| crystal | space group | system | theory | remark | result |
|---|---|---|---|---|---|
| AlHf | #187 | uniaxial strain ∥ [1-100]: -1% | PBEsol | - | mean transverse strain ε_trans 0.407 % |
| CSn | #186 | 4 GPa | HSE06@PBE | - | calculated lowest direct bandgap 1.886 eV |
| Ba₂O₉SrTi₃ | #65 | +1.5% biaxial strain parallel to (001) | PBEsol | doubtful | directionally averaged hole effective mass (harmonic mean) 1.155 m₀ |
| Nb6CN2 | P312 | - | PBE | - | calculated electronic band gap 0.00 eV |